First-principles data

DD-r2SCANH gives Sc2NbSbO8 (Cmmm) a theoretical direct band gap of 3.595 eV.